tetragonal Mg2Au4AgZn intermetallic (P4/mmm) / r²SCAN (remark: doubtful: the k-mesh, or the interpolation on it, may be too coarse) / a-axis lattice constant: 4.331 Å / c-axis lattice parameter: 7.211 Å